First-principles data

| Crystal | System | Method | Remark | Result |
|---|---|---|---|---|
| amorphous SiO2 with 4.1 OH per nm² | reaction O-H* + WF6 → O-WF5* + HF, 1.45 nm² cell, gas at 10 Pa | transition-state theory on HSE06-D3(BJ)//r²SCAN+rVV10 | r2SCAN+rVV10 missed its lab check on sticking probabilities; one patch of a glass that a learned potential made; the slab has a lower form | log10 of the net rate per site in s⁻¹, ignoring competing reactions (150 °C) -2.2; log10 of the net rate per site in s⁻¹, ignoring competing reactions (250 °C) -2.0; log10 of the net rate per site in s⁻¹, ignoring competing reactions (350 °C) -1.9; log10 of the net rate per site in s⁻¹, ignoring competing reactions (450 °C) -1.8 |
| amorphous Si3N4 surface with 4.3 NH2 nm⁻² and 4.3 NH nm⁻² | reaction N-H* + Hf(NMe2)4 → N-Hf(NMe2)3* + HNMe2 (Hf(NMe2)4 = tetrakis(dimethylamido)hafnium) at a full inhibitor layer of CF3COOH (bound by CF3COOH + NH2* → C2O2F3* + NH3; 3.4 per nm²), less one molecule per cell,, at a gas pressure of 10 Pa, in a 1.16 nm² simulation cell | transition-state theory on optB88-vdW//r²SCAN+rVV10 | not checked against measurements; its edge-sharing tetrahedra may be unusually reactive; one patch of a glass that a learned potential made; the slab has a lower form; with estimated vibrations | log10 of the net rate per site in s⁻¹, ignoring competing reactions (150 °C) -2.8; log10 of the net rate per site in s⁻¹, ignoring competing reactions (250 °C) -3.4; log10 of the net rate per site in s⁻¹, ignoring competing reactions (350 °C) -3.8 |
| Ru(0001) (clean surface) | reaction PhPO3H2 → C6H6O3P* + H* (by O-H scission; PhPO3H2 = phenylphosphonic acid), at a gas pressure of 10 Pa, in a 1.01 nm² simulation cell | transition-state theory on optB88-vdW//r²SCAN+rVV10 | r2SCAN+rVV10 missed its lab check on sticking probabilities | log10 of the net rate per site in s⁻¹, ignoring competing reactions (150 °C) 4.3; log10 of the net rate per site in s⁻¹, ignoring competing reactions (250 °C) 4.3; log10 of the net rate per site in s⁻¹, ignoring competing reactions (350 °C) 4.2; log10 of the net rate per site in s⁻¹, ignoring competing reactions (450 °C) 4.2 |